First-principles data

formula, symmetry, system, functional, remark, result
LiPb₃, I4/mmm, -, RPBE, +1.14 eV on another face, adsorption energy of H less that of OH by RPBE 0.80 eV
monoclinic gallium monotelluride, C2/m, aluminum interstitial, "the study of a defect (r2SCAN+rVV10, against HSE06's band edges)", -, "defect's formation energy in mid-gap, under the growth that favours it 2.28 eV; interstitial's formation energy in mid-gap, from its element 2.17 eV"
Ca₇CdSn₁₆O₄₀, Fmm2, -, G0W0 with spin-orbit coupling, -, theoretical band gap 3.54 eV
MgGa₂SiN₄, I4̄2m, -, DFT-HSE06, -, "least vertical distance from the electrons' band to the next, near its edge, in HSE06, up to 5 eV 0.40 eV"